DFT results

With r²SCAN+rVV10, we obtain for a slab model of the orthorhombic Pca21 HfO₂ (111) surface (free-standing, 2 cation layers) (P ∥ c, 4 H₂O(ads) per face, 45 Å² cell) (remark: the same calculation in HSE06 missed its lab check; some molecules are loosely bound and turn easily; sensitive to the arrangement of H; the k-mesh can miss a band edge) an ionisation energy (from the bulk band edge, polarization's positive face) of 5.66 eV and an ionisation energy (from the bulk band edge, polarization's negative face) of 6.05 eV.

Calculations on a slab model of the antipolar orthorhombic Pbca Hf₀.₅Zr₀.₅O₂ (001) surface (free-standing, 5 cation layers) (clean slab, Hf and Zr on alternating planes, indexed to a 10.0 × 5.2 × 5.1 Å bulk cell) with r²SCAN+rVV10 (remark: the same calculation in HSE06 missed its lab check; the k-mesh can miss a band edge) yield an ionisation energy (from the bulk band edge, mean of both faces) of 7.35 eV.

Calculations on a slab model of the orthorhombic Pca21 ZrO₂ (110) surface (free-standing, 12 cation layers) (polar axis along c, clean surfaces) with one-shot HSE06 on r²SCAN+rVV10 orbitals and geometries (remark: this method missed its lab check; the k-mesh can miss a band edge) yield an ionisation energy (from the bulk band edge, mean of both faces) of 6.86 eV.